DFT results

Gd3In5S12 (space group P3m1) was studied in HSE06, where its theoretical band gap equals 1.74 eV.